r²SCAN gives an O atom (bonded to 1 In, 1 Ga and 1 Zn; 3.35 Å from the defect) at interstitial H (charge -1; as H on metal; nearest metals Zn at 1.7 Å, Zn at 1.8 Å, Zn at 2.9 Å, In at 3.0 Å and Ga at 3.6 Å) in amorphous InGaZnO4 of low density (5.24 g/cm³) (remark: such values missed their lab check; a learned potential made the glass; usually not the lowest form at this charge; includes a lasting rearrangement of the glass) a NQCC C_Q for ¹⁷O of 5.03 MHz and an electric-field-gradient (EFG) asymmetry η of 0.71.